DFT results

[HSE06+rVV10 on r2SCAN+rVV10 geometries] Au adatom on a free-standing GaSe monolayer containing a single top-layer Se vacancy (remark: the same calculation in r2SCAN+rVV10 missed its lab check; the highest hop lies on one face, not in the crossing): saddle-point energy for permeation relative to the free atom = -0.59 eV, energy difference between the penetration transition state and an adatom on the pristine sheet, positive if the transition state is higher = 0.19 eV
[r2SCAN+rVV10] a free-standing (010) film of 6 cation layers cut from non-polar orthorhombic (Pbcn) HfO2, indexed on a 4.9 × 5.7 × 5.2 Å cell, bare (remark: not checked against measurements): bond length averaged over cation layer 1 as counted from each of the two surfaces = 2.037 Å, bond length averaged over cation layer 2 as counted from each of the two surfaces = 2.080 Å, bond length averaged over cation layer 3 as counted from each of the two surfaces = 2.081 Å